formula  case  method  remark  result
a free-standing (010) film of 6 cation layers cut from polar orthorhombic (Pca21) HfO2  polar axis c, with 2 HCl taken up on each face per 26 Å² cell  PBEsol on r2SCAN+rVV10 geometries  not checked against measurements  surface energy γ (mean of both faces, relative to the crystal and free HCl at 0 K) -0.3 J m⁻²; relative energy (references: bulk monoclinic P21/c and free HCl, 0 K) -12.8 meV per cation; parent bulk phase energy with the monoclinic (P21/c) bulk set to zero 60.0 meV per cation; adsorption energy per HCl relative to the bare film (negative if favorable) -1.792 eV
freestanding Hf₀.₅Zr₀.₅O₂ membrane with (100) faces and 6 cation layers, derived from the monoclinic P21/c polymorph  hafnium and zirconium occupying alternate planes, 1 NH₃ added to each face of the 27 Å² cell  r2SCAN+rVV10  not checked against measurements  surface energy γ (mean of both faces, relative to the crystal and free NH3 at 0 K) 1.1 J m⁻²; relative energy (references: bulk monoclinic P21/c and free NH₃, 0 K) 307.3 meV per cation; adsorption energy per NH₃ relative to the bare film (negative if favorable) -1.691 eV
a free-standing (110) film of 8 cation layers cut from monoclinic (P21/c) ZrO2  with 1 × (O replaced by 2 F) on each face per 39 Å² cell  r2SCAN on r2SCAN+rVV10 geometries  not checked against measurements  surface energy γ (mean of both faces, relative to the crystal and free HF and H2O at 0 K) 0.3 J m⁻²; relative energy (references: monoclinic P21/c bulk, free HF and free H₂O, 0 K) 98.3 meV per cation; substitution energy per O replaced with 2 F, relative to the clean slab, with HF as reactant and H₂O as by-product (negative if exothermic) -2.802 eV; magnitude of the vacuum-level offset between the two faces 0.00 eV
free-standing (01-11) film of 6 cation layers cut from hexagonal (P-3m1) La2O3  indices based on a 3.9 × 3.9 × 6.1 Å unit cell, 2×1 supercell, coverage of 3 H₂O per 55 Å² on each side  LDA on r2SCAN+rVV10 geometries  the same calculation in r2SCAN+rVV10 missed its lab check  surface energy γ (mean of both faces, relative to the crystal and free H2O at 0 K) -0.5 J m⁻²; adsorption energy per H₂O relative to the bare film (negative if favorable) -1.546 eV